Calculated properties

compound, symmetry, system, theory, remark, result
Si(Hf) substitutional point defect at the 180° domain wall with (100) wall plane in FE orthorhombic Pca2_1 HfO2, -, "tetragonal order retained and polar layers in registry across the DW, defect charge 0, site (0, 0, 0) of the nonpolar reference cell, 1 defect/51 Å² of DW, DW propagation by intra-tetrahedral O displacement", r²SCAN+rVV10, not checked against measurements; depends on the cell's width, barrier for the same area of wall without the defect 0.308 eV
ruthenium monoaluminide, Pm-3m, "suspended (110)-oriented film, 0.63 nm in thickness,, 3 atomic layers thick, top surface covered by an ordered oxygen overlayer at 7.9 atoms nm⁻², T = 300 K, current ∥ [1-10]", RPBE on rescaled r²SCAN geometries, not checked against measurements; functionals differ widely on its moments, ballistic conductance per width (Fermi level shifted by -0.2 eV) 6.68 G₀/nm; ballistic conductance per width (Fermi level shifted by -0.1 eV) 6.95 G₀/nm; ballistic conductance per width (Fermi level shifted by +0.1 eV) 5.96 G₀/nm; ballistic conductance per width (Fermi level shifted by +0.2 eV) 5.00 G₀/nm
acetylacetone (enol) adsorbed on α-cristobalite SiO2(101) with 4.9 single silanols per nm², -, "molecular adsorbate, areal density 0.61 nm⁻²", r²SCAN+rVV10, -, deformation energy of the surface 0.23 eV; deformation energy of the adsorbate 0.04 eV; interaction energy of the deformed adsorbate and surface -1.28 eV; nonlocal dispersion term of the adsorption energy -0.34 eV
palladium–tantalum neutral-atom pair in isolation, -, "ΔE = E_pair − ΣE_atom, lowest electronic state identified", scalar-relativistic r²SCAN, not checked against measurements, interaction energy (0.4 Å apart) 7572.6 eV; interaction energy (0.45 Å apart) 5244.0 eV; interaction energy (0.5 Å apart) 3689.4 eV; interaction energy (0.6 Å apart) 1971.9 eV; interaction energy (0.7 Å apart) 1122.0 eV; interaction energy (0.8 Å apart) 651.1 eV
a-InGaZnO (In:Ga:Zn = 4:1:1) with one O atom replaced by N, -, "fourfold-coordinated O site, originally 2.00 Å from Ga, 2.07 Å from Zn, 2.27 and 2.30 Å from two In", HISS, "a learned potential made the glass; not checked against measurements, and a related check on crystals missed; a single hole may be bound too weakly; one site in one model; includes a lasting rearrangement of the glass", transition level below conduction band (+1/0) 0.32 eV; transition level below conduction band (0/-1) 0.84 eV; transition level above valence band (+1/0) 2.94 eV; transition level above valence band (0/-1) 2.42 eV
gaseous PtCl(CO)2, -, name: dicarbonylchloroplatinum, ωB97M-V//ωB97X-D3(BJ), -, change in the cation's energy on relaxing from the neutral's geometry -0.37 eV; change in the anion's energy on relaxing from the neutral's geometry -0.79 eV
bond-breaking step that turns adsorbed CH3NCH into adsorbed CH3NC plus hydrogen adatom on Al/Ir-terminated IrAl(110), -, -, harmonic transition-state theory on r²SCAN+rVV10//rev-vdW-DF2, the same calculation in rev-vdW-DF2 missed its lab check on barriers, "log10 of the forward rate constant in s⁻¹ (200 °C) 3.2; log10 of the forward rate constant in s⁻¹ (300 °C) 5.0; log10 of the forward rate constant in s⁻¹ (400 °C) 6.2; log10 of the backward rate constant in s⁻¹ (300 °C, per site at unit coverages) -1.2"
NH2N* → NH2* + N* on ε-TaN(10-11) (N-terminated), -, -, harmonic transition-state theory on RPBE//rev-vdW-DF2, -, "log10 of the forward rate constant in s⁻¹ (200 °C) 9.8; log10 of the forward rate constant in s⁻¹ (300 °C) 10.4; log10 of the forward rate constant in s⁻¹ (400 °C) 10.9; log10 of the backward rate constant in s⁻¹ (300 °C, per site at unit coverages) -9.1"
clean m-ZrO2 (-111) surface, -, "etch step PF3(g) → F (on 1 Zr) + PF2 (on 1 O and 2 Zr) (PF3 breaking its P-F bond), cell area 1.33 nm²", HSE06-D3(BJ)//r²SCAN+rVV10, not checked against measurements; the path starts from an adduct, adsorption energy before reaction (negative if bound) -1.51 eV
"H-covered 4H-SiC(000-1) with bilayer steps, apart from the reacting sites", -, "reaction SiCl2(g) + CH3* → CH2(SiHCl2)* (insertion in a surface bond) at a surface Si atom at a step's edge, adjacent Si-H group, surface supercell of 2.62 nm²", r²SCAN+rVV10, -, zero-point correction to the activation barrier (from the adsorbed state) -0.11 eV; zero-point correction to the transition-state energy (relative to the separated reactants) -0.08 eV; zero-point correction to the adsorption energy before reaction 0.03 eV; zero-point correction to the reaction energy (from the separated reactants to the product) 0.01 eV
Ga adatom on free-standing 1H-WS2 monolayer with a W monovacancy, -, -, RPBE on r²SCAN+rVV10 geometries, the same calculation in r2SCAN+rVV10 missed its lab check, "binding energy (at its deepest site, against the free atom, positive if bound) 3.83 eV; energy relative to an adatom on the pristine sheet (at its deepest site) -3.53 eV"
amorphous In-Ga-Zn-O (In:Ga:Zn = 5:1:6), -, "O atom (bonded to 4 In; 2.90 Å from the defect) at interstitial H (charge -1; as H on metal; nearest metals In at 1.9 Å, In at 1.9 Å, In at 2.8 Å, Zn at 3.0 Å and Zn at 3.2 Å)", LAK on r²SCAN geometries, such values missed their lab check; a learned potential made the glass; usually not the lowest form at this charge, quadrupole coupling C_Q of ¹⁷O 2.25 MHz
O vacancy with added H near the interface of nitrided SiO2 on the polar faces of 4H-SiC, -, "0.9 Å into the amorphous SiO2 from interface 1, the Si face, (0001), of 4H-SiC against nitrided SiO2", r2SCAN, one site in one model; shallow levels aren't counted, stable charge with the Fermi level at the VBM of 4H-SiC 1 e; stable charge with the Fermi level at the CBM of 4H-SiC -1 e
ClF3 on the bare cobalt (0001) surface, -, "coverage 1.19 per nm², reacted: split into Cl (on Co) and 3 × F (on Co), 3 Cl-F bonds opened", vdW-DF2, the same calculation in r2SCAN+rVV10 missed its lab check, reactive adsorption energy from the gas (negative if exothermic) -9.60 eV
aqueous half-reaction [Ce(NH3)(H2O)8]⁴⁺ + e⁻ ⇌ [Ce(NH3)(H2O)8]³⁺, -, -, ωB97M-V/SMD//B3LYP-D4 with 12 explicit outer waters, the method's mean absolute error on like measurements is 0.19 V, standard reduction potential vs SHE 2.25 V
amorphous In-Ga-Zn-O (In:Ga:Zn = 1:1:4), -, "Zn atom (bonded to 4 O; 3.95 Å from the defect) at an O vacancy holding one H (charge -1; as H on metal; the missing O was bonded to 2 Ga and 1 Zn; nearest metals Ga at 1.8 Å, Zn at 1.9 Å, Ga at 2.7 Å, Ga at 3.1 Å and Ga at 3.4 Å)", r2SCAN, "such values missed their lab check; a learned potential made the glass; it may ionize in a larger cell; metals trap two of the electrons, and in HSE06 such forms are almost never as stable as charge +1; the sign means little, as η is near 1", quadrupole coupling C_Q of ⁶⁷Zn -12.6 MHz; field-gradient asymmetry η 0.92